At the rMS-RPBEl level, the (11-20) surface plane of rhombohedral BaPtAl2 (R3m, rhombohedral) (t_film = 8.7 Å) (remark: doubtful) shows a density of electronic states g(E) within roughly 0.2 eV on either side of the Fermi level of 0.558 states/eV per atom. According to HSE06, a thin film exposing the (010) face of La5FeAg2 (approximately 12 Å thick, indexed in the unit cell of the ordered structure) has a density of electronic states g(E) within roughly 0.2 eV on either side of the Fermi level of 0.724 states/eV per atom. At the MACE-MPA-0 (machine-learned potential) level, a tellurium substitutional on iodine in rhombohedral Na2ScO6I (R-3, rhombohedral) (1/4 substitution) shows a substitutional energy of -2.0 eV. At the PBEsol level, the (11-20) surface of Hf2Ni4ZnAl (P-3m1) (10.1 Å film) shows a surface energy of 2.2 J m-2. According to rVV10, the (010) surface of MoInO4 (Cmmm) (13.6 Å film) has a maximum atom-resolved spin moment of 0.908 μB. According to MS1, a neutral niobium vacancy (site 2 of 3) in tetragonal SrNb7O9 (P4/mmm, tetragonal) (supercell size: 34 atoms) has a density of electronic states g(E) within roughly 0.4 eV on either side of the Fermi level of 0.209 states/eV per atom. According to PBEsol+D3, trigonal CaMg2S3 (P-3m1, trigonal) has a calculated bandgap energy of 2.7 eV. At the HISS level, the (010) surface of Pb3S2Se (Immm) (12.0 Å film) shows an E_vac − E_CBM of 3.0 eV.